First-principles data

Q: What does r²SCAN give for the (101) surface of MgNaAs (space group P4/nmm, no. 129) (outermost layer Na, subsurface Mg, from the bulk band edges)?
A: The EA is 1.9 eV.

Q: What does r2SCAN+rVV10 with HSE06 band edges give for a vanadium-on-Sn substitution in Sn2BeMgAs4 (space group I-4, no. 82) (2d site at (0, 0.5, 0.75))?
A: The ZPL (e⁻ capture at q = 0) is 0.92 eV, the structural relaxation energy after a defect of charge 0 captures an electron is 0.16 eV, the mean phonon energy Eph for capture of an electron by the 0 charge state is 29 meV, the lower-bound estimate of the Huang–Rhys parameter S for electron trapping in charge state 0 is 5.3, the classical CC-diagram barrier to nonradiative electron trapping by a defect of charge 0 is 0.93 eV and the PL peak position for radiative electron capture by the 0 charge state is 0.76 eV.

Task: estimate the r²SCAN result for Au as a dilute alloying solute in MAX-phase GaV2C (remark: it replaces Ga; with a chemical potential of -0.66 eV for the replaced atom).
Answer: solution enthalpy referenced to the pure solute element -0.04 eV

Task: estimate the r²SCAN result for Ru2SrBa3O9 (space group C2/c, no. 15).
Answer: nearest-neighbour bond length d(Ru–O) 1.88 Å, nearest-neighbour bond length d(Sr–O) 2.37 Å and nearest-neighbour bond length d(Ba–O) 2.68 Å